YInPbCl6 in P312
functional: r2SCAN0
calculated direct gap Eg,dir: 5.640 eV

silicon tetrabromide in I-43m, external pressure of 1 GPa
functional: HSE06+D3
calculated direct gap Eg,dir: 5.310 eV
harmonic mean of the directional hole effective masses: 1.315 m_e

C4H6N6O3 in C2/c, external pressure of 1 GPa
functional: rVV10
calculated direct gap Eg,dir: 2.020 eV

Hg3Zn3Se4Te2 in Cm, (100) plane strained biaxially by -1.6%
functional: HSE06
calculated direct gap Eg,dir: 0.782 eV
total energy per atom referenced to zero strain: 3.708 meV per atom
average in-plane stress (σxx + σyy)/2 (tensile > 0): -1.217 GPa